Calculated properties

According to r²SCAN molecular dynamics, one impact of a neutral 5 eV Ar atom on (0001)-oriented graphite (polar angle of incidence 45°, impact parameters of 1.90 Å and 0.92 Å with respect to two first-layer C atoms, surface temperature 0 K, depth counted downward from the top host atom) (remark: one trajectory, not a mean) has a projectile dNN (t = 1.3 fs) of 3.49 Å, a projectile dNN (t = 15.6 fs) of 2.93 Å, a projectile dNN (t = 28.6 fs) of 2.55 Å, a projectile dNN (t = 44.2 fs) of 2.35 Å, a projectile dNN (t = 46.8 fs) of 2.34 Å and a projectile dNN (t = 62.4 fs) of 2.53 Å.
At the r²SCAN molecular dynamics level, one impact of a neutral 25 eV Cl atom on clean W(110) (normal incidence, impact parameters 0.87 Å to top-layer W and 0.84 Å to W at depth 2.1 Å, slab at 0 K, depth measured from the topmost host atom, positive inward) (remark: one trajectory, not a mean) shows a projectile dNN (t = 31.5 fs) of 1.90 Å, a projectile dNN (t = 38.7 fs) of 1.87 Å, a projectile dNN (t = 45.4 fs) of 2.21 Å, a projectile dNN (t = 51.7 fs) of 2.71 Å, a projectile dNN (t = 58.2 fs) of 3.17 Å and a projectile dNN (t = 64.8 fs) of 3.41 Å.
At the r²SCAN molecular dynamics level, one impact of a neutral 14.3 eV Xe atom on bare Pt(111) (incident at 45° from the normal, on a line that passes 1.34 Å from Pt at the top and 1.03 Å from Pt at the top, slab at 0 K, depths below the host's highest atom, negative above it) (remark: one trajectory, not a mean) shows a projectile dNN (t = 1.3 fs) of 4.42 Å, a projectile dNN (t = 16.5 fs) of 3.88 Å, a projectile dNN (t = 30.6 fs) of 3.43 Å, a projectile dNN (t = 44.7 fs) of 3.05 Å, a projectile dNN (t = 59 fs) of 2.78 Å and a projectile dNN (t = 73.6 fs) of 2.52 Å.
According to r²SCAN molecular dynamics, one impact of a neutral 15 eV Ar atom on amorphous SiO2 with a free OH surface concentration of 1.4 × 10¹⁴ cm⁻² (incident along the normal, aimed at a point 0.1 Å from the highest Si atom, on a line that passes 1.28 Å from O at the top and 1.96 Å from H 0.1 Å above the top, slab at 0 K, depths below the host's highest atom, negative above it) (remark: one trajectory, not a mean; a learned potential made the glass) has a projectile dNN (t = 64.3 fs) of 2.60 Å, a projectile dNN (t = 82.3 fs) of 3.38 Å, a projectile dNN (t = 100.3 fs) of 3.56 Å and a projectile dNN (t = 118.3 fs) of 3.67 Å.
According to r²SCAN molecular dynamics, one impact of a neutral 15 eV Ar atom on Cl-Si(100)(2×1) with one Si-Cl bond on each dimer atom (incident along the normal, aimed at a point 0.1 Å from the highest atom, which is Cl, on a line that passes 0.10 Å from Cl 1.9 Å above the top and 0.67 Å from Si at the top, slab at 0 K, depths below the host's highest atom, negative above it) (remark: one trajectory, not a mean) has a projectile dNN (t = 1.3 fs) of 3.70 Å, a projectile dNN (t = 8.9 fs) of 3.05 Å, a projectile dNN (t = 16.6 fs) of 2.41 Å, a projectile dNN (t = 25.1 fs) of 1.86 Å, a projectile dNN (t = 29.6 fs) of 1.77 Å and a projectile dNN (t = 62.1 fs) of 3.41 Å.
According to r²SCAN molecular dynamics, one impact of a neutral 50 eV Ar atom on fluorinated m-HfO2(-111) slab with F coverage of 18.3 nm⁻² (incidence: normal, impact parameters: 1.14 Å (F, 1.0 Å above origin) and 1.30 Å (Hf, 0.5 Å below origin), slab temperature: 0 K, depth origin: topmost host atom, positive downward) (remark: one trajectory, not a mean) has a projectile dNN (t = 0.6 fs) of 3.29 Å, a projectile dNN (t = 4.6 fs) of 2.70 Å, a projectile dNN (t = 8.7 fs) of 2.16 Å, a projectile dNN (t = 12.9 fs) of 1.71 Å, a projectile dNN (t = 17.4 fs) of 1.60 Å and a projectile dNN (t = 22.4 fs) of 2.00 Å.
At the r²SCAN molecular dynamics level, one impact of a neutral 15 eV Ar atom on clean Cu(111) (impact along the surface normal, target point offset 0.1 Å from the highest Cu, initial lateral distances 0.10 Å to top Cu and 1.36 Å to subsurface Cu (2.1 Å deep), substrate temperature 0 K, depths referenced to the highest host atom, positive inward) (remark: one trajectory, not a mean) shows a projectile dNN (t = 79.2 fs) of 3.42 Å, a projectile dNN (t = 98 fs) of 3.90 Å and a projectile dNN (t = 116.7 fs) of 4.42 Å.
According to r²SCAN molecular dynamics, one impact of a neutral 15 eV Ar atom on monolayer of MoS2 (incident along the normal, aimed at a point 0.1 Å from the highest Mo atom, on a line that passes 1.77 Å from S at the top and 1.80 Å from S at the top, slab at 0 K, depths below the host's highest atom, negative above it) (remark: one trajectory, not a mean) has a projectile dNN (t = 75.4 fs) of 2.82 Å, a projectile dNN (t = 93.7 fs) of 2.95 Å, a projectile dNN (t = 109.1 fs) of 3.31 Å and a projectile dNN (t = 123.8 fs) of 3.93 Å.